{"compound": "decomposition of surface-bound NHN to surface-bound N2 and hydrogen adatom on Ru(10-15)", "method": "optB88-vdW//rev-vdW-DF2", "remark": "the same calculation in rev-vdW-DF2 missed its lab check", "activation energy from the adsorbed reactant [eV]": 1.09}
{"compound": "decomposition of surface-bound BBr2 to surface-bound BBr and bromine adatom on Mo(321)", "method": "r2SCAN+rVV10//rev-vdW-DF2", "remark": "the same calculation in rev-vdW-DF2 missed its lab check", "activation energy from the adsorbed reactant [eV]": 0.03}
{"compound": "breakdown of RhCl(PF3)2* into RhCl(PF3)* and PF3* on an Rh(111) surface carrying a preadsorbed H layer of 5.1 atoms per nm²", "system": "1.57 nm² cell", "method": "RPBE//rev-vdW-DF2", "remark": "it may split as it lands", "activation energy from the adsorbed reactant [eV]": 0.26}